First-principles data

rhombohedral Ge1 Ni2 Te5 (#166) was studied in r2SCAN+rVV10, where its density ρ equals 7.14 g cm⁻³, its decomposition energy (negative if stable) equals 17 meV atom⁻¹, its cohesive energy per atom equals 3.48 eV per atom and its electronic density of states at the Fermi level N(EF) equals 0.43 per eV per atom.
Within r2SCAN+rVV10, InCr2BS6 (P21/c) is found to have a density ρ of 3.96 g cm⁻³, a decomposition energy (negative if stable) of 42 meV atom⁻¹ and a cohesive energy per atom of 4.29 eV per atom.
Within r2SCAN+U, CoCrZrO5 (P-1) is found to have a density ρ of 5.57 g cm⁻³, a decomposition energy (negative if stable) of 86 meV atom⁻¹ and an electronic density of states at the Fermi level N(EF) of 0.09 per eV per atom.
Within r2SCAN, monoclinic O5 Rh2 Zr1 (#15) is found to have a density ρ of 6.79 g cm⁻³ and a cohesive energy per atom of 5.68 eV per atom.
Within r2SCAN+rVV10, Hf3O5(O2) (P21/c) is found to have a density ρ of 10.21 g cm⁻³, a decomposition energy (negative if stable) of 142 meV atom⁻¹ and a cohesive energy per atom of 7.34 eV per atom.
Within r2SCAN, trigonal Hf4 La3 N4 (#164) is found to have a density ρ of 10.18 g cm⁻³, a cohesive energy per atom of 6.42 eV per atom and an electronic density of states at the Fermi level N(EF) of 0.544 per eV per atom.
trigonal La2 O4 Sn1 (#144) was studied in r2SCAN+rVV10, where its density ρ equals 5.67 g cm⁻³, its decomposition energy (negative if stable) equals 197 meV atom⁻¹ and its cohesive energy per atom equals 6.27 eV per atom.
Within r2SCAN+rVV10, orthorhombic Al1 As1 O6 Zn2 (#63) is found to have a density ρ of 5.23 g cm⁻³ and a decomposition energy (negative if stable) of 34 meV atom⁻¹.
Within r2SCAN+rVV10, monoclinic Al2 Hf1 Se5 (#12) is found to have a density ρ of 4.97 g cm⁻³, a decomposition energy (negative if stable) of 43 meV atom⁻¹ and a cohesive energy per atom of 4.62 eV per atom.
orthorhombic Pt1 Y1 (#63) was studied in r2SCAN, where its density ρ equals 10.65 g cm⁻³, its decomposition energy (negative if stable) equals 10 meV atom⁻¹, its cohesive energy per atom equals 6.24 eV per atom and its electronic density of states at the Fermi level N(EF) equals 0.68 per eV per atom.
Within r2SCAN+rVV10, Sn2VO4F (P21/c) is found to have a density ρ of 5.79 g cm⁻³, a decomposition energy (negative if stable) of 31 meV atom⁻¹, a cohesive energy per atom of 5.22 eV per atom and an electronic density of states at the Fermi level N(EF) of 0.08 per eV per atom.
CaSeO4 (I41/a) was studied in r2SCAN, where its density ρ equals 4.09 g cm⁻³, its decomposition energy (negative if stable) equals -111 meV atom⁻¹ and its cohesive energy per atom equals 4.48 eV per atom. Experimentally, CaSeO4 (I41/a) has a density of 3.93 g/cm³ (tetragonal).
Within r2SCAN, Ca2Zr2N2S3 (C2/m) is found to have a density ρ of 3.61 g cm⁻³ and a cohesive energy per atom of 5.83 eV per atom.
MgMn4Ge3 (Cmmm) was studied in r2SCAN, where its density ρ equals 6.13 g cm⁻³, its decomposition energy (negative if stable) equals 149 meV atom⁻¹, its cohesive energy per atom equals 3.36 eV per atom and its electronic density of states at the Fermi level N(EF) equals 0.32 per eV per atom.
hexagonal Ge2Sb2Te5 (P-3m1) was studied in r2SCAN+D4, where its density ρ equals 6.01 g cm⁻³ and its decomposition energy (negative if stable) equals 20 meV atom⁻¹. In the lab, it shows a density of 6.35 g/cm³ (trigonal, single crystal, X-ray density).
triclinic Co1 O2 Rb1 (#2) was studied in r2SCAN+U, where its density ρ equals 4.28 g cm⁻³ and its decomposition energy (negative if stable) equals 34 meV atom⁻¹. When Co1 O2 Rb1 (orthorhombic, Pbca) is measured, the density is 4.46 g/cm³ (powder, directly measured, not X-ray density).
Within r2SCAN+U+rVV10, orthorhombic Cr2 O4 Si1 (#70) is found to have a density ρ of 4.30 g cm⁻³ and a decomposition energy (negative if stable) of 87 meV atom⁻¹.
orthorhombic Hf1 S5 Zn3 (#62) was studied in r2SCAN+rVV10, where its density ρ equals 4.91 g cm⁻³, its decomposition energy (negative if stable) equals 24 meV atom⁻¹ and its cohesive energy per atom equals 4.24 eV per atom.
Within r2SCAN+rVV10, orthorhombic Cd1 Co2 Nb1 P3 (#38) is found to have a density ρ of 6.79 g cm⁻³, a decomposition energy (negative if stable) of 206 meV atom⁻¹, a cohesive energy per atom of 4.52 eV per atom and an electronic density of states at the Fermi level N(EF) of 0.50 per eV per atom.
monoclinic Ba3 N4 Zn3 (#12) was studied in r2SCAN, where its density ρ equals 4.64 g cm⁻³, its decomposition energy (negative if stable) equals 169 meV atom⁻¹ and its cohesive energy per atom equals 3.34 eV per atom.
rhombohedral As2 Ca1 Se4 (#166) was studied in r2SCAN, where its density ρ equals 4.84 g cm⁻³ and its cohesive energy per atom equals 3.20 eV per atom.
trigonal Ca1 Cu1 Ni1 Te3 (#143) was studied in r2SCAN, where its density ρ equals 5.84 g cm⁻³, its decomposition energy (negative if stable) equals 76 meV atom⁻¹, its cohesive energy per atom equals 3.59 eV per atom and its electronic density of states at the Fermi level N(EF) equals 0.35 per eV per atom.
Within r2SCAN+U, monoclinic In1 O8 V3 (#5) is found to have a density ρ of 4.31 g cm⁻³ and a decomposition energy (negative if stable) of 12 meV atom⁻¹.
Within r2SCAN, monoclinic Fe1 La2 Te4 (#11) is found to have a density ρ of 6.74 g cm⁻³, a decomposition energy (negative if stable) of 40 meV atom⁻¹, a cohesive energy per atom of 4.44 eV per atom and an electronic density of states at the Fermi level N(EF) of 0.22 per eV per atom.
Within r2SCAN+rVV10, HfTiSe3 (C2/m) is found to have a density ρ of 6.96 g cm⁻³, a cohesive energy per atom of 5.35 eV per atom and an electronic density of states at the Fermi level N(EF) of 0.252 per eV per atom.
monoclinic CuF2 (P21/c) was studied in r2SCAN, where its density ρ equals 4.90 g cm⁻³, its decomposition energy (negative if stable) equals -198 meV atom⁻¹ and its cohesive energy per atom equals 3.69 eV per atom. In experiments on it, the density is 4.85 g/cm³ and the cohesive energy is 3.55 eV per atom (heats of formation).
Within r2SCAN+rVV10, monoclinic Fe1 In2 S1 Se3 (#11) is found to have a density ρ of 5.19 g cm⁻³ and a cohesive energy per atom of 3.65 eV per atom.
orthorhombic As1 Co2 Ni2 Pd1 (#63) was studied in r2SCAN, where its density ρ equals 9.38 g cm⁻³, its decomposition energy (negative if stable) equals 48 meV atom⁻¹, its cohesive energy per atom equals 4.42 eV per atom and its electronic density of states at the Fermi level N(EF) equals 0.68 per eV per atom.
Within r2SCAN+rVV10, LaCo2As3 (Pbcm) is found to have a density ρ of 7.69 g cm⁻³, a decomposition energy (negative if stable) of 90 meV atom⁻¹, a cohesive energy per atom of 4.57 eV per atom and an electronic density of states at the Fermi level N(EF) of 0.52 per eV per atom.
monoclinic Bi4 Se5 (#12) was studied in r2SCAN+rVV10, where its density ρ equals 7.69 g cm⁻³, its decomposition energy (negative if stable) equals 35 meV atom⁻¹, its cohesive energy per atom equals 3.00 eV per atom and its electronic density of states at the Fermi level N(EF) equals 0.01 per eV per atom.
Within r2SCAN, hexagonal Ga1 Pt3 Ru3 (#176) is found to have a density ρ of 15.84 g cm⁻³, a decomposition energy (negative if stable) of 44 meV atom⁻¹, a cohesive energy per atom of 5.77 eV per atom and an electronic density of states at the Fermi level N(EF) of 0.53 per eV per atom.
Within r2SCAN, monoclinic B1 Fe1 Se3 (#12) is found to have a density ρ of 5.20 g cm⁻³, a decomposition energy (negative if stable) of 72 meV atom⁻¹ and a cohesive energy per atom of 3.92 eV per atom.